Computed values

According to r²SCAN+rVV10, SiH3(NMe2) on the adsorbate-free Ag(111) surface (non-dissociative adsorption, θ = 0.87 nm⁻²) has a shortest bond length between an N atom of the adsorbate and an Ag atom of the surface of 2.57 Å, a largest Δr(Si–N) upon adsorption of 0.035 Å and a largest Δr(C–N) upon adsorption of 0.018 Å.